Simulation summary

crystal; system; theory; remark; core-level N 1s binding energy (from the vacuum level of the adsorbate-free surface, calibrated to one measured line) [eV]; core-level N 1s binding-energy shift (relative to the substrate's own line) [eV]
NH2- and NH-covered beta-phase Si3N4(0001) (6.0 and 6.0 per nm², respectively); "N atom (in C2H10N3Si; bonded to 2 H and N) of the adsorbed product of the step N-SiH(NMe2)2* + N2H4 → N-SiH(NMe2)(NHNH2)* + HNMe2 (earlier: SiH(NMe2)3 binds at N-H and loses NMe2 as HNMe2), coverage 0.67 per nm²"; PBEsol ΔSCF on r2SCAN+rVV10 geometries; "its lab check passed, but had no case like this; the product may have lower forms"; 403.74; 3.19